Calculated properties

melt-quenched amorphous InGaZnO4 (quench rate 3 K/ps), O atom (bonded to 1 In, 2 Ga and 1 Zn; 2.79 Å from the defect) at an O vacancy holding one H (charge +1; as H on metal; the missing O was bonded to 2 Ga and 1 Zn; nearest metals Ga at 1.8 Å, Ga at 2.0 Å, Zn at 2.7 Å, Zn at 2.9 Å and Zn at 3.2 Å)
functional: r2SCAN meta-GGA
remark: not checked against measurements; a learned potential made the glass; without the cell's charged background, about 0.2 eV higher per unit of positive charge; with the core hole its sign may differ
initial-state O 1s core-level binding energy shift relative to the O average in the defect-free film: 0.44 eV
initial-state ΔBE(O 1s) vs. the same atom without the defect: 0.46 eV

bare Si(100) slab with p(2×2) dimer buckling, Al atom (bonded to 2 C and Cl, and to Si of the surface) of intact adsorbed AlMe2Cl, at a coverage of 0.85/nm²
functional: r2SCAN+rVV10
remark: partly dissociated, with a bond stretched by over 18%; at best metastable, as a reacted form is lower
internuclear distance of the aluminum-carbon bond: 1.95 angstrom
internuclear distance of the aluminum-chlorine bond: 2.51 angstrom
adsorbate–substrate bond distance d(Al–Si): 2.50 angstrom
height z (z = 0 at the top heavy atom of the adsorbate-free surface): 2.3 angstrom

surface of dried amorphous SiO2, with exposed Si atoms under strain and 1.4 free OH per square nanometre, intact adsorbed trimethyl(pyrrolidino)silane, at a coverage of 0.69/nm²
functional: r2SCAN on r2SCAN+rVV10 geometries
remark: one small patch, and a learned potential made the glass; the surface is metastable, as it has a lower form
adsorbate-induced VL shift vs. the surface before adsorption: -1.20 eV

amorphous HfO2 with 6.7 OH/nm², full inhibitor layer of pentanenitrile (bound by BuCN + H* → C5H10N*), surface cell area 1.19 nm², 3.3 molecules nm⁻²
functional: r2SCAN+rVV10
remark: one patch of a glass that a learned potential made; this layer may not form
widest pinhole diameter upon removal of the most weakly adsorbed molecule: 3.9 angstrom
vdW surface coverage fraction: 0.91
largest opening diameter: 2.2 angstrom
average height of each molecule's highest atom above the surface: 4.5 angstrom

interstitial N at the Si-terminated NiSi2(111)/Si-terminated 3C-SiC(111) coincidence interface, solute coverage 1 atom per 1.13 nm², 9:13 coincidence cell, 13.9° rotation, SiC strained 2.9% and 2.9%
functional: RPBE
remark: not checked against measurements; an idealized interface, with no sites tried inside the SiC
most negative segregation energy from an interstitial site in bulk NiSi2 (negative if segregation is favoured): -1.82 eV

gas-phase dissociation InCl3(OMe2)⁻ → InCl3⁻ + Me2O
functional: ωB97M-V//ωB97X-D3(BJ)
remark: not checked against measurements
energy of dissociation at 0 K: 0.15 eV

Si22C22O33H66 supercell representing low-k OSG (SiCOH) with one terminal methyl per Si, one H2 molecule, single-cell bottleneck, center-to-nearest-atom distance 2.02 Å in the pristine glass, closest gas–glass approach 2.34 Å between H and H
functional: transition-state theory on r2SCAN+rVV10
remark: not checked against measurements; the glass is a bond-switching model; uncertain by an order of magnitude or more; a real film may be far more permeable
log10 permeability coefficient (mol m⁻¹ s⁻¹ Pa⁻¹) for that cell at 25 °C, dilute gas: -14.7
log10 permeability coefficient (mol m⁻¹ s⁻¹ Pa⁻¹) for that cell at 200 °C, dilute gas: -13.9
log10 permeability coefficient (mol m⁻¹ s⁻¹ Pa⁻¹) for that cell at 400 °C, dilute gas: -13.5

a-MgSiO3, reaction Si-O + H2O → Si-OH + H-O of one molecule with one Si-O bond, local environment of one typical 1.61 Å bond: 4 O around the attacked Si, 1 Si and 3 Mg around the departing O, with angles of 82°, 99° and 113° to the bond at the latter
functional: r2SCAN+rVV10
remark: this method missed its lab check on reaction energies; a learned potential made the glass; other bonds change too; the search is unsure in glasses with a metal; the attacked bond doesn't fully break
Δ_rG at 25 °C and gas partial pressures of 1 bar each: 1.49 eV
Δ_rG at 400 °C and gas partial pressures of 1 bar each: 2.13 eV
Δ_rG at 900 °C and gas partial pressures of 1 bar each: 2.95 eV

conversion of adsorbed CCH2CH2CO and adsorbed oxygen into adsorbed CCHCH2CO and adsorbed OH on Ru(0001)
functional: RPBE//rev-vdW-DF2
remark: not checked against measurements
reaction energy at infinite separation of the adsorbed species: 0.86 eV

clean Mo(110), reaction MoCl5 → MoCl4* + Cl* at a full inhibitor layer of pivalic acid (bound by tBuCOOH → C5H9O* + O* + ½ H2; 2.6 per nm²), 1.54 nm² periodic slab, gas held at 10 Pa
functional: transition-state theory on r2SCAN+rVV10
remark: not checked against measurements; from a constrained structure, not a true saddle; other bonds change too; the inhibitors move aside, over an unknown barrier; the top may be a constrained point on the way into the layer; with estimated vibrations
log10 of the rate constant of the reverse reaction in s⁻¹ at 400 °C: 3.2

amorphous Al2O3 between Ru(0001) electrodes, Al atom (bonded to 4 O at 1.74 to 1.77 Å; 4.4 Å into the amorphous Al2O3 from the electrode's outer plane) in a stack
functional: r2SCAN ΔSCF
remark: atoms' shifts narrowly missed their lab check; one small model of the interface; the stack has a lower, rebuilt form; the shift's zero is unsure by a few tenths of an eV; the frozen core made Al's shifts 12% off in test molecules
Al 2p BE shift (reference: mean peak position in amorphous Al2O3, 3–5.5 Å from the metal): 0.32 eV

the third transition state in the aqueous cleavage of the Si-N bond of Si(OSiH3)(NH2)2-NHSiH3 (a cluster model of silicon oxynitride) by HF with H3O⁺, 3 further explicit waters, etchant at 1 mol/L, its parts already together, associative path; at this point: Si-O forms
functional: ωB97M-V/SMD//B3LYP-D4
Wiberg bond index (WBI) for the Si-N bond to the departing group: 0.76
central Si atomic charge (IAO): 1.86 e
IAO charge on the leaving N: -1.21 e
Wiberg index of the developing Si···O bond: 0.04

non-crystalline sp² BN, reaction B-N + HF → B-F + H-N of one molecule with one B-N bond, one representative bond, d(B–N) = 1.46 Å, forming ∠B–N–B = 121° and 129°, attacked B bound to 3 N, leaving N to 3 B
functional: PBE0-D3(BJ) on r2SCAN+rVV10 geometries
remark: the same calculation in r2SCAN+rVV10 missed its lab check on reaction energies; the glass is a bond-switching model
overall reaction energy from the free gas molecule and guest-free glass to the product (negative if downhill): -0.49 eV

gaseous TeEtCl, name: chloro(ethyl)tellurium
functional: ωB97M-V//ωB97X-D3(BJ)
Te 5p contribution to the orbital from which the electron is removed in vertical ionisation: 86 %
Cl 3p contribution to the orbital from which the electron is removed in vertical ionisation: 11 %
RMS radius of the orbital vacated by vertical ionization: 1.7 angstrom

zinc-blende aluminium antimonide, hydrogen-on-antimony substitution, charge state -2, off-site H (interstitial–vacancy-like), free-carrier scattering neglected, defect concentration 1×10²⁰ cm⁻³
functional: r2SCAN + T-matrix and Boltzmann transport
remark: this method missed its lab check on dopants that give free carriers; the defect's scattering is probably a little low; rough, as an atom is too loosely held to be harmonic
mean defect-induced phonon scattering rate at 0.5 THz: 6.1 ns⁻¹
mean defect-induced phonon scattering rate at 1 THz: 200 ns⁻¹
mean defect-induced phonon scattering rate at 1.5 THz: 100 ns⁻¹
mean defect-induced phonon scattering rate at 2 THz: 97 ns⁻¹
mean defect-induced phonon scattering rate at 3 THz: 110 ns⁻¹

boron-doped Al0.67Sc0.33N, hexagonal BN-like polymorph with planarity enforced, 16.7% cation-site doping, ε_xx = ε_yy = +2% referred to the wurtzite phase's (0001) plane, one SQS realization, Al24Sc16B8N48
functional: r2SCAN meta-GGA
remark: not checked against measurements
energy relative to the wz film: 210.5 meV per formula unit

gaseous PCl, name: phosphorus monochloride
functional: B2GP-PLYP-D3(BJ)//ωB97X-D3(BJ)
remark: not checked against measurements
ionization energy without geometry relaxation: 9.28 eV
adiabatic IP: 9.15 eV
EA (vertical): 0.91 eV
electron affinity (adiabatic): 1.07 eV
anion vertical electron detachment energy (VEDE): 1.19 eV

hexagonal gallium mononitride, nitrogen-on-gallium antisite defect, charge +3, spin 1/2, about Cs symmetry, nucleus: Ga with 4 N at 1.94 to 1.96 Å, 3.49 Å from the atom with the most spin
functional: DD-PBE0 on HSE06 geometries
remark: the isotropic part lacks core polarization
Fermi contact term for ⁶⁹Ga: -9.04 MHz
anisotropic part (A∥ − a_iso)/2 of the ⁶⁹Ga hyperfine interaction: 0.50 MHz

native-oxide model for ruthenium consisting of a disordered RuO2 layer on Ru(0001) with 3.8 OH per square nanometre, tricarbonyl(trimethylenemethane)ruthenium adsorbed on a full inhibitor layer of acetic acid (bound by AcOH + OH* → C2H3O2* + H2O; 3.8 per nm²), 1.57 nm² surface unit cell
functional: transition-state theory on r2SCAN+rVV10
remark: not checked against measurements; one patch of a glass that a learned potential made; with estimated vibrations
Arrhenius parameter E_a of molecular desorption at 250 °C: 0.76 eV
log10 of the attempt frequency for molecular desorption in s⁻¹ at 250 °C: 17.6
log10 of the rate constant for non-dissociative desorption in s⁻¹ at 150 °C: 8.5
log10 of the rate constant for non-dissociative desorption in s⁻¹ at 250 °C: 10.3
log10 of the rate constant for non-dissociative desorption in s⁻¹ at 350 °C: 11.4

decomposition of adsorbed CHNH to adsorbed CH and adsorbed NH on the Ir(111) surface
functional: rev-vdW-DF2
r(C···N) of the scissile bond in the transition structure: 1.91 angstrom
TS imaginary mode frequency with a frozen slab (absolute value): 602 cm^-1
transition-state net Bader charge of the adsorbate: -0.59 e
ZPE difference between transition state and initial state: -0.10 eV

monoclinic zirconium(IV) oxide [P21/c, No. 14], fluorine-on-oxygen substitution, charge 0, spin 1/2, on the O site with 3 Zr at a mean 2.09 Å, about C1 symmetry, nucleus: Zr with 7 O at 2.07 to 2.29 Å, 3.32 Å from the atom with the most spin
functional: PBEsol on HSE06 geometries
Voronoi spin population of the atom: 0.072 electrons

Zr(NMe2)4 adsorbed on bare Si0.5Ge0.5(100), with buckled dimers (p(2×2)), 0.82 intact molecules per nm²
functional: ωB97M-V//r2SCAN+rVV10
remark: the same calculation in r2SCAN+rVV10 missed its lab check; one random arrangement of the alloy
adsorption energy, defined as E(adsorbate/surface) − E(surface) − E(free adsorbate): -4.63 eV

CHF3 adsorbed on the amorphous Al2O3 surface carrying 7.2 OH per square nanometre, 0.90 intact molecules per nm²
functional: r2SCAN+rVV10
remark: not checked against measurements; one small patch, and a learned potential made the glass; the surface is metastable, as it has a lower form
adsorption energy, defined as E(adsorbate/surface) − E(surface) − E(free adsorbate): -0.52 eV

the aqueous equilibrium [Fe(C5H7O2)(H2O)4]²⁺ ⇌ [Fe(C5H7O2)(OH)(H2O)3]⁺ + H⁺, ligand, in any protonation state: acetylacetonate
functional: ωB97M-V/SMD//B3LYP-D4 with 12 explicit outer waters
remark: this method missed its lab check; the method's mean absolute error on like measurements is 1.6 log units
acid dissociation constant (pKa) at 25 °C: 4.4
standard Gibbs free energy change for the reaction at 25 °C: 25.0 kJ mol⁻¹